Computed values

| compound | symmetry | system | method | remark | result |
|---|---|---|---|---|---|
| Si2N2O | Cmc21 | F on O's site, charge +1, atom: N with 3 Si at 1.68 to 1.75 Å, 2.7 Å from the defect | r²SCAN | - | Bader charge of N (ground state) -2.30 e; change in the Bader charge of N (from the perfect crystal) 0.01 e |
| (0001) surface of β-Si3N4 with NH2 and NH coverages of 6.0 and 6.0 nm⁻² | - | surface N atom (bonded to 2 H and Si, and to Cl of the adsorbate; level with the adsorbate-free surface's top heavy atom) beside intact adsorbed ClF3, coverage = 0.67/nm2 | r²SCAN on r²SCAN+rVV10 geometries | at best metastable, as a reacted form is lower | Bader charge of N (ground state) -1.35 e; Bader charge of N (with the core hole, counting its charge) -1.35 e |
| hydroxylated β-Ga2O3(010), with 5.8 terminal OH and 5.8 bridging OH per nm² | - | N atom (in C6H6N; bonded to H and C, and to Ga of the surface) of the adsorbed product of the step OH* + aniline → NHPh* + H2O, coverage 0.73 per nm² | r²SCAN on r²SCAN+rVV10 geometries | the product may have lower forms | Bader charge of N (ground state) -1.41 e; Bader charge of N (with the core hole, counting its charge) -1.28 e; adsorbate's gain of Bader electrons with the core hole (which overstates the charge transfer) 0.26 |
| gaseous bis(1-dimethylamino-2-propoxo)nickel (Ni(dmap)2) | - | N atom (bonded to 3 C and Ni; one of 2 alike), isolated molecule | r²SCAN on r²SCAN+rVV10 geometries | - | Bader charge of N (ground state) -1.05 e; Bader charge of N (with the core hole, counting its charge) -1.11 e |
| α-quartz SiO2 | P3221 | N on O's site next to a vacancy of O, charge -1, atom: N with 2 Si at 1.62 Å, part of the defect | r²SCAN | - | Bader charge of N (ground state) -2.22 e |
| TiN(001)/m-HfO2(010)/TiN(001) stack with 3.7 extra O atoms per nm² | - | N atom (bonded to 6 Ti at 2.09 to 2.12 Å; 4.3 Å into the electrode from the electrode's outer plane) in a stack | r²SCAN | one small model of the interface | Bader charge of N (ground state) -1.85 e |
| c-boron nitride | - | B-site Si, net charge -1 e | r²SCAN | - | Bader charge of N (mean over 2 atoms 3.9 Å from the defect's centre) -2.16 e; Bader charge of B (mean over 2 atoms 4.4 Å from the defect's centre) 2.20 e; Bader charge of B (mean over 2 atoms 5.0 Å from the defect's centre) 2.20 e |
| bare CoSi2(111), ending in a Si-Co-Si trilayer | - | N atom (bonded to 2 C and Ta; N-C 1.45 to 1.46 Å, N-Ta 1.98 Å) of intact adsorbed Ta(NMe2)5, coverage 0.91 per nm² | r²SCAN on r²SCAN+rVV10 geometries | at best metastable, as a reacted form is lower; the hole is probably overscreened in this small cell; a charge-transfer final state, so the main line may lie higher | Bader charge of N (with the core hole, counting its charge) -1.18 e; adsorbate's gain of Bader electrons with the core hole (which overstates the charge transfer) 0.59 |